amorphous SiO2 with 4.1 OH per nm², etch step (*O)3SiCl + HF(g) → (*O)2SiClF + *OH (HF breaking the Si-O back bond), at the Si that starts bonded to O at 1.61, O at 1.63, O at 1.64 and Cl at 2.01 Å, whose 1.64 Å bond breaks, 1.45 nm² cell by r2SCAN+rVV10 (remark: one patch of a glass that a learned potential made; one site of one small amorphous model; the surface is metastable, as it has a lower form; charges from the smooth valence density) → summed Bader partial charge of the atoms supplied by the gas (transition state) -0.09 e, q_Bader summed over the atoms from the gas (adsorbed product state) -0.16 e
monoclinic hafnium(IV) oxide, O-site C next to the H interstitial, charge -1, at a 4-fold site of O, C1 symmetry, local vibrational mode: the highest of 2, mainly a stretch of C-H by r²SCAN → KE(defect H)/KE(mode) 0.92, KE(defect C)/KE(mode) 0.08